First-principles data

bixbyite In2O3 (space group #206), S-on-O substitution, charge +1, spin 1/2, about C1 symmetry, nucleus: In with 5 O at 2.08 to 2.34 Å and 1 S at 2.36 Å, 2.36 Å from the atom with the most spin | r2SCAN on HSE06 geometries (remark: this charge is never the stable one) | CQ(¹¹⁵In) -202 MHz | Voronoi spin population of the atom -0.001 electrons
monoclinic InGaZnO4 (space group #10), Mn-on-Ga substitution, Ga and Zn ordered in rows, charge +1, spin 3/2, about Cs symmetry, nucleus: In with 6 O at 2.15 to 2.33 Å, 3.65 Å from the atom with the most spin | DD-PBE0 on HSE06 geometries | CQ(¹¹⁵In) 243 MHz | Voronoi spin population of the atom 0.003 electrons